When Sr3Co2O6 (I4/mmm) is calculated with DFT-HSE06, the calculated band gap is 0.00 eV.